When the reaction SnH3* + H* → SnH2* + H2(g) (elimination from an adsorbed fragment; the group's H leaves with the other site's H) at two bonded surface atoms (Si-SnH3 and Si-H) on silicon (110) passivated with hydrogen except at the sites involved (1.25 nm² surface cell) is calculated with HSE06-D3(BJ)//r2SCAN+rVV10 with a CCSD(T) cluster correction (remark: not checked against measurements), the activation energy E_a is 2.21 eV.

We ran r²SCAN on a Ga atom (bonded to 4 O; to 5 O without the defect; 3.21 Å from the defect) at an O vacancy (charge 0; the missing O was bonded to 1 In, 1 Ga and 1 Zn; nearest metals In at 2.3 Å, Zn at 2.3 Å, Ga at 2.6 Å, Ga at 2.6 Å and Zn at 3.2 Å) in amorphous mixed oxide of indium, gallium and zinc in the atomic proportions 1:4:1 (remark: such values missed their lab check; a learned potential made the glass; it may ionize in a larger cell; includes a lasting rearrangement of the glass) and found that its ⁷¹Ga quadrupole coupling constant (C_Q) is -19.0 MHz and its asymmetry η_Q of the quadrupole coupling tensor is 0.81.

We ran ωB97M-V//r2SCAN+rVV10 on the reaction In(tfac)2* + F* + Htfac(g) → In(tfac)3* + HF(g) (tfac = trifluoroacetylacetonate) at a top In atom (originally bonded to 6 F) on InF3(01-12) (surface unit cell of 1.17 nm²) (remark: not checked against measurements; a state may be metastable; crowded by its periodic images) and found that its reaction energy of ligand uptake is 0.65 eV.

We ran HSE06 on r2SCAN geometries on an O atom (bonded to 1 In and 2 Ga; 3.70 Å from the defect) at an O vacancy holding one H (charge -1; as H on metal; the missing O was bonded to 4 In; nearest metals In at 2.0 Å, In at 2.1 Å, In at 2.3 Å, In at 2.4 Å and In at 3.8 Å) in amorphous indium gallium oxide with an atomic In:Ga ratio of 1:1 (remark: such values missed their lab check; a learned potential made the glass; it may ionize in a larger cell; metals trap two of the electrons, and in HSE06 such forms are almost never as stable as charge +1) and found that its NQCC C_Q for ¹⁷O is 5.20 MHz.

When the reaction Al(CH3CH(CH2)CH3)3(g) + Ru(tmm)(CO)3(g) → RuAl(s) + 3 CH3C(CH2)CH3(g) + 4/3 CH3CCH(g) + 3 CO(g) + 11/6 H2(g) (tmm: trimethylenemethane) is calculated with optB88-vdW//rev-vdW-DF2 (remark: this method missed its lab check, putting depositions too far uphill), the ZPE-uncorrected reaction energy (electronic energies only) is 5.24 eV, the thermodynamic driving force as ΔG of reaction at 200 °C, each gas at 1 bar is -0.64 eV, the thermodynamic driving force as ΔG of reaction at 300 °C, each gas at 1 bar is -1.71 eV and the thermodynamic driving force as ΔG of reaction at 400 °C, each gas at 1 bar is -2.78 eV.

We ran r2SCAN+rVV10 on the reaction O-H* + InMe3 → O-InMe2* + CH4 (first ligand exchange) on dried amorphous SiO2, with strained, exposed Si and 1.4 free OH per nm² (1.45 nm² surface cell) (remark: may bind too strongly, as part of the slab is held; one patch of a glass that a learned potential made) and found that its vibrational zero-point contribution to the energy barrier from the adsorbed state is -0.10 eV and its ZPE contribution to the adsorption energy of the intact reactant is 0.04 eV.

We ran DD-PBE0 + transition-state theory with r2SCAN prefactors on Cl-doped amorphous In-Ga-O (one Cl_O, In:Ga = 1:5) (site mean) (remark: a learned potential made the glass; not checked against measurements; a lower hop is often missed; one hop doesn't show how mobile it is) and found that its log10 of the Cl jump frequency per second via the lowest-barrier path, q = +1, at 100 °C is -15.4, its log10 of the Cl jump frequency per second via the lowest-barrier path, q = +1, at 250 °C is -7.2 and its log10 of the Cl jump frequency per second via the lowest-barrier path, q = +1, at 400 °C is -2.7.

When the homogeneous gas reaction in which HfH2I2 and BH3 swap ligands to yield HfH3I and BH2I is calculated with collision-limit rate theory on r2SCAN-D4//ωB97X-D3(BJ) (remark: not checked against measurements; no saddle was found, and the real rate may be far lower; one step's saddle wasn't found in DFT; the pair may be trapped as a complex), the log10 of an upper limit on the rate constant (cm³ molecule⁻¹ s⁻¹) at 100 °C in the high-pressure limit is -26.8, the log10 of an upper limit on the rate constant (cm³ molecule⁻¹ s⁻¹) at 200 °C in the high-pressure limit is -22.9, the log10 of an upper limit on the rate constant (cm³ molecule⁻¹ s⁻¹) at 300 °C in the high-pressure limit is -20.4 and the log10 of an upper limit on the rate constant (cm³ molecule⁻¹ s⁻¹) at 400 °C in the high-pressure limit is -18.6.